Simulation summary

DD-r2SCAN gives the Sc–F complex (Sc_Zr–F_O) in monoclinic ZrO₂ (ground-state configuration in each charge state) (remark: not checked against measurements) a donor level (0/+) above E_v of 0.74 eV, a pressure coefficient of the (+1/0) transition level relative to the valence band maximum of 2 meV/GPa and a pressure coefficient of E_C − ε(+1/0) of -1 meV/GPa.

r2SCAN predicts that C on Si's site next to a vacancy of N in beta-Si3N4 (P63/m) (on the N site with 3 Si neighbours at a mean 1.73 Å, net spin 1 μB at charge 0 and 0 μB at charge -1, in a metastable form at charge -1) (remark: this method missed its lab check) has an acceptor level (-/0) above E_v of 3.37 eV and an acceptor level (-/0) below E_c of 1.62 eV.

r2SCAN predicts that the vacancy–Si complex (Va_In–Si_Ga) in InGaZnO₄ (P2/m) (cation-ordered structure, In site coordinated by 6 O, average distance 2.19 Å, total magnetic moment 1 μB for q = -1 and 0 μB for q = -2) (remark: this method missed its lab check) has a double acceptor level (2-/-) above E_v of 0.46 eV and a double acceptor level (2-/-) below E_c of 1.33 eV.

DD-RSH-CAM gives substitutional Ba on the Al site (Ba_Al) in zinc-blende AlP (F4̄3m) (remark: not converged with the cell's size; a charge may not be stable; this method missed its lab check) a transition level (+/3+) above E_v of 0.12 eV and a transition level (+/3+) below E_c of 2.37 eV.

HSE06 predicts that Au on Ga's site in zinc-blende GaP (F-43m) (in its lowest form at each charge) (remark: the spin is unsure; not checked against measurements) has an acceptor level (-/0) above E_v of 0.56 eV, a pressure coefficient of the (0/-1) transition level relative to the valence band maximum of -2 meV/GPa and a pressure coefficient of E_C − ε(0/-1) of -18 meV/GPa.

G₀W₀@r2SCAN + r2SCAN+rVV10 relaxation energies predicts that substitutional Sr on the Ga site (Sr_Ga) in GaSb (remark: an unsure finite-size correction; not converged with the cell's size; spin-orbit coupling matters here, and is left out; a charge may not be stable; not checked against measurements) has a donor level (0/+) above E_v of 0.19 eV.

r2SCAN with HSE06 band edges gives substitutional Ag on the Zr site (Ag_Zr) in Pb₂ZrTiO₆ (R3m) (remark: less sure for a partly filled d or f shell; the host's gap is unsure) a transition level (0/3+) above E_v of 0.61 eV, a transition level (0/3+) below E_c of 3.27 eV, an acceptor level (-/0) above E_v of 0.73 eV, an acceptor level (-/0) below E_c of 3.15 eV, a double acceptor level (2-/-) above E_v of 0.98 eV and a double acceptor level (2-/-) below E_c of 2.89 eV.

HSE06 + a hydrogenic model with r2SCAN's band mass predicts that a K interstitial (Kᵢ) in ordered In₀.₁₂₅Al₀.₈₇₅N (Cm) (alloy with an ordered atomic arrangement) (remark: a lower state may be missing; the host's gap may be too narrow; not converged with the cell's size; this method missed its lab check) has a donor level (0/+) above E_v of 4.49 eV and a donor level (0/+) below E_c of 0.05 eV.